Q: What does rMS-RPBEl give for monoclinic MoNbS4 in Pm, #6 (remark: doubtful: it includes the strain energy of another functional's geometry)?
A: The formation energy referenced to the R3m phases of MoS2 and NbS2 is 12.48 meV per atom.

Q: What does HSE give for rock-salt HfC in Fm-3m, #225 (biaxially strained by +2% in the (111) plane)?
A: The computed energy gap is 0.00 eV.